DFT results

- BaSrCu2S2F2 (P4mm), +1.2% [110]/[001] shear strain: DD-r2SCANH theoretical energy band gap 3.48 eV